First-principles data

We ran hybrid DFT (HSE06) on CaAgGe (space group P63/mmc) (remark: doubtful) and found that its density of states N(E) averaged over approximately E_F ± 0.2 eV is 0.488 states/eV per atom.